Formula & Space group & System & Theory & Remark & Result \\
\hline
Au3BiIn & #156 & - & r2SCAN & - & unit-cell edge length a 4.652 Å; cell length c 6.185 Å; mass per unit volume 13.10 g/cm³; mean nearest-neighbor separation 2.806 Å; shortest Au nearest-neighbour distance 2.758 Å; longest Au bond length in the first coordination shell 3.592 Å \\
CuNb2O6 & #136 & - & HSE12 & - & magnetization M 0.1 μB per atom \\
ordered Hf0.5Zr0.5C & #194 & - & SOGGA & - & calculated band gap Eg 0.0 eV \\
CoFeIn & #156 & - & r2SCAN & - & electronic density of states near the Fermi level (within about 0.2 eV) 0.771 states/eV per atom; electron spin polarization in an energy window around EF -55.12 %; largest local magnetic moment (spin contribution) 2.918 μ_B \\
FeMnS2 & #115 & - & rev-vdW-DF2 & doubtful; without LO-TO splitting & maximum zone-center phonon frequency (no LO-TO splitting) 389 1/cm \\
Ag2MgSiTe4 & #121 & uniaxial strain ε = -1% along [110] & r2SCAN & - & electron effective mass 0.15 m_e \\
ordered Zr0.8Ti0.2Mg & #123 & +1% (001) biaxial strain & TASK & - & electronic density of states near the Fermi level (within about 0.2 eV) 0.533 states/eV per atom \\
Au4TeSeS6 & P1 & on the lattice of Ag4TeSeS6 & r2SCAN & - & strong-absorption onset (α = 10 μm⁻¹) 1.628 eV; R at 589 nm 35.24 %; index of refraction at 589 nm 3.555; k at 589 nm 1.100; index of refraction at 193 nm 1.705; k at 193 nm 1.730 \\